{"formula": "amorphous Ga-Zn oxide (Ga:Zn = 5:1)", "case": "O atom (neighbours Ga at 1.77 Å (which has 4 O), Ga at 1.78 Å (4 O); 2.84 Å from the defect) at an O vacancy (charge +2; the missing O was bonded to 3 Ga; nearest metals Ga at 2.2 Å, Ga at 2.4 Å, Ga at 2.5 Å, Ga at 2.5 Å and Ga at 2.8 Å), 1 eV broadening, energy scale calibrated to ZnO's measured peak", "xc": "r2SCAN with a full core hole", "remark": "such values missed their lab check; a learned potential made the glass; includes a lasting rearrangement of the glass", "peak energy of the O K-edge absorption (5th of 5 peaks) [eV]": 545.5}